formula, symmetry, method, formation energy per atom [eV/atom], measured
HfP2O7, P-1, PBE0, -2.81, -
Ti₂V₂C₃, Cmmm, r2SCAN, -0.79, -
(NO2)(SO3F), R3m, rev-vdW-DF2, -0.85, -
LaY2Al9, R-3m, r2SCAN, -0.44, -
TlTaSe₃, Pnma, r²SCAN+rVV10, -0.76, -
CsRbCdSiSe₄, I222, r²SCAN+rVV10, -1.04, -
Au₃InO₆, C2/m, r2SCAN, -0.60, -
Ra₆Zr₂Ti₃SnO₁₈, P-3m1, HSE06, -3.01, -
KMgBr₃, Cmcm, r²SCAN+rVV10, -1.82, -
TlGaP₂, I-42d, HSE06, -0.17, -
Gd₂W₃O₁₂, P2₁3, r2SCAN, -2.80, "Gd2W3O12 (C2/c): formation enthalpy -4607 kJ/mol, or -2.809 eV/atom (298 K)"
MgMnTi₃O₈, R3m, r²SCAN+U, -2.98, -